{"compound": "Sc2RuZn2", "space_group": "I4/mmm", "system": "Cu-on-Zn substitution (CuZn), substitution level 1/10", "method": "r²SCAN", "substitutional energy [eV]": -0.2}